DFT results

## CrB-type NiB (0 1 0) surface
r2SCAN results
remark: on (010), C next to Ni, H to B and Ni
DFT-r2SCAN energy of side-by-side CH$_{4}$ dissociation products: 1.03 eV